First-principles data

crystal & space group & method & result \\
\hline
trigonal KPbVBr6 & P-31c & r²SCAN+U+rVV10 & size of the spin moment per vanadium atom with spin-orbit interaction included 1.86 Bohr magnetons; total spin moment M_spin with spin–orbit coupling (SOC) 2.00 μB per formula unit \\
cubic Fr2LiYbBr6 & Fm-3m & r²SCAN+rVV10 & size of the spin moment per ytterbium atom with spin-orbit interaction included 0.72 Bohr magnetons \\
monoclinic NiPt2 & C2/m & r²SCAN & size of the spin moment per nickel atom with spin-orbit interaction included 1.06 Bohr magnetons \\
AmGeO & R-3m & r²SCAN & size of the spin moment per americium atom with spin-orbit interaction included 5.35 Bohr magnetons \\
rhombohedral Ca4Pu3TiN8 & R-3m & r²SCAN & size of the spin moment per plutonium atom with spin-orbit interaction included 3.45 Bohr magnetons; size of the spin moment per titanium atom with spin-orbit interaction included 0.23 Bohr magnetons; total spin moment M_spin with spin–orbit coupling (SOC) 11.53 μB per formula unit \\
CeSn3 & Pm-3m & r²SCAN & size of the spin moment per cerium atom with spin-orbit interaction included 0.91 Bohr magnetons; total spin moment M_spin with spin–orbit coupling (SOC) 0.99 μB per formula unit \\
monoclinic Cs3Pa2UAs6 & C2/m & r²SCAN+rVV10 & size of the spin moment per uranium atom with spin-orbit interaction included 1.40 Bohr magnetons \\
tetragonal Cs2AmF8 & I4/mmm & r²SCAN & size of the spin moment per americium atom with spin-orbit interaction included 2.98 Bohr magnetons; total spin moment M_spin with spin–orbit coupling (SOC) 2.88 μB per formula unit \\
Cs3Li2NpBr9 & P-3m1 & r²SCAN+U & size of the spin moment per neptunium atom with spin-orbit interaction included 2.83 Bohr magnetons \\
tetragonal Rb2ReI2Br4 & I4/m & r²SCAN+rVV10 & size of the spin moment per rhenium atom with spin-orbit interaction included 1.92 Bohr magnetons \\
tetragonal Pd2Pt3 & I4/mmm & r²SCAN & size of the spin moment per palladium atom with spin-orbit interaction included 0.00 Bohr magnetons; size of the spin moment per platinum atom with spin-orbit interaction included 0.00 Bohr magnetons; total spin moment M_spin with spin–orbit coupling (SOC) 0.00 μB per formula unit \\
tetragonal Sr2NiPt4Ge3 & P-4m2 & r²SCAN & size of the spin moment per nickel atom with spin-orbit interaction included 0.67 Bohr magnetons \\